First-principles data

TaW₂MnB₄ (No. 25) by DFT (r2SCAN) -> m(Mn) 2.66 μ_B